{"compound": "YAu3S3", "space_group": "Pbcm, #57", "method": "r2SCAN+rVV10", "magnetic moment per atom [Bohr magnetons per atom]": 0.00}
{"compound": "MnWSiS6", "space_group": "P2_1/m, #11", "method": "r2SCAN+rVV10", "density [g/cm³]": 4.29, "ΔE vs. competing phases [meV/atom]": 32, "cohesive energy of the solid [eV per atom]": 4.69}
{"compound": "CaReO3", "space_group": "C2/m, #12", "system": "no spin", "method": "r²SCAN", "mean atomic volume [Å³ per atom]": 13.8}
{"compound": "Ni3Mn2NbO8", "space_group": "C2/m, #12", "method": "r2SCAN+U", "mean atomic volume [Å³ per atom]": 11.1}